First-principles data

Task: estimate the r²SCAN result for N-vacancy defect near the interface between SiO2 and GaN(1-100) (0.5 angstroms inside the GaN from interface 1, at a site with 3 Ga and 1 Si bonds) (remark: one site in one model; includes a wider rearrangement of the stack; the carrier is trapped on other atoms nearby; the same calculation in HSE06 missed its lab check).
Answer: trap energy ET − EV for the +1/0 transition, with respect to the GaN valence band 2.26 eV